Crystal & System & Method & Remark & Mean bond length in cation layer 1 (counted from the surface, mean of both faces) [Å] & Mean bond length in cation layer 2 (counted from the surface, mean of both faces) [Å] & Mean bond length in cation layer 3 (counted from the surface, mean of both faces) [Å] & Mean bond length in cation layer 4 (counted from the surface, mean of both faces) [Å] \\
\hline
isolated slab with 8 metal-atom layers built from bulk antipolar Pbca HfO$_2$ in the (210) orientation & top and bottom surfaces each with 6 H$_2$O added per 73 Å², Miller indices of the 10.0 × 5.2 × 5.0 Å cell & r2SCAN+rVV10 & not checked against measurements & 2.129 & 2.130 & 2.133 & 2.133 \\
unsupported 8-cation-layer Hf$_{0.5}$Zr$_{0.5}$O$_2$ (011) slab cleaved from the monoclinic P21/c phase & Hf and Zr ordered in alternating planes, 3 × (O → 2 F) per face per 38 Å² surface cell & r2SCAN+rVV10 & not checked against measurements & 2.070 & 2.127 & 2.143 & 2.121 \\